According to r²SCAN+rVV10, LaAuS (R-3m) has a closest Au–Au contact distance of 2.72 Å and a shortest La–S distance of 2.84 Å.
According to r2SCAN, Tm3Mn3Ga2Si (P-62m) has a shortest Mn–Si distance of 2.60 Å, a shortest Mn–Ga distance of 2.76 Å and a shortest Tm–Si distance of 2.91 Å.
According to r2SCAN, La2CrN4 (Pnma) has an effective mass of electrons of 1.40 m0.
At the r2SCAN level, SrIr4SnP2 (P4/mmm) shows an average volume per atom of 18.5 Å3/atom.